First-principles data

Q: What does TASK give for Tl2HgSnS4 in C2, monoclinic (on the lattice of Cs2HgSnS4)?
A: The calculated energy gap is 2.58 eV.

Task: estimate the DFT-HSE06 result for CdI3 in C2, monoclinic (+0.8% biaxial strain in the (100) plane).
Answer: calculated energy gap 2.77 eV